substitutional Ge on the Ru site in amorphous Ru80P20, mean value over the sites sampled / RPBE on r2SCAN geometries (remark: not checked against measurements; a learned potential made the glass) / substitutional formation energy referenced to bulk Ge and bulk Ru -0.38 eV
amorphous oxide with a metal composition of In:Ga:Zn = 1:4:1, O atom (neighbours Ga at 1.83 Å (which has 5 O), Ga at 1.93 Å (6 O), Zn at 2.10 Å (4 O), Ga at 2.12 Å (5 O); 3.88 Å from the defect) at an O vacancy (charge +2; the missing O was bonded to 1 In, 1 Ga and 1 Zn; nearest metals Zn at 2.2 Å, In at 2.4 Å, Ga at 2.7 Å, Ga at 3.2 Å and Ga at 3.8 Å), 1 eV broadening, energies calibrated against the measured ZnO peak / LAK with a full core hole on r2SCAN geometries (remark: such values missed their lab check; a learned potential made the glass) / oxygen K-edge XAS onset (0.25 Mb cross-section threshold) 532.68 eV / E_centroid (O K-edge XAS, 528–548 eV) 539.21 eV / O K-edge XAS peak position (1st of 3 peaks) 535.3 eV / absorption peak position E_peak at the O K edge (peak 2 of 3) 541.3 eV / photon energy at the 3rd of 3 O K-edge absorption maxima 544.6 eV
gaseous InCl2(NHtBu), name: (tert-butylamido)dichloroindium / binary-encounter-Bethe (BEB) theory on G0W0 levels//ωB97X-D3(BJ) (remark: not checked against measurements) / Maxwell-averaged electron ionisation rate coefficient ⟨σv⟩ at T_e = 2 eV 4.9e-16 m³/s / Maxwell-averaged electron ionisation rate coefficient ⟨σv⟩ at T_e = 3 eV 4.4e-15 m³/s / Maxwell-averaged electron ionisation rate coefficient ⟨σv⟩ at T_e = 5 eV 3.1e-14 m³/s / Maxwell-averaged electron ionisation rate coefficient ⟨σv⟩ at T_e = 10 eV 1.7e-13 m³/s
N2O* → N2* + O* on Mo(110) precovered with 4.5 N(CH3)2/nm², cell cross-section 1.12 nm^2 / optB88-vdW//rev-vdW-DF2 (remark: the same calculation in rev-vdW-DF2 missed its lab check on clean surfaces' barriers; the barrier may be far too high, as the path may not begin at the reactant's lowest pose; the barrier may be far too high, as the top wasn't joined to the reactant; no saddle, as the path falls straight to the products) / energy at the proposed path's maximum minus that of the non-interacting adsorbed products 3.70 eV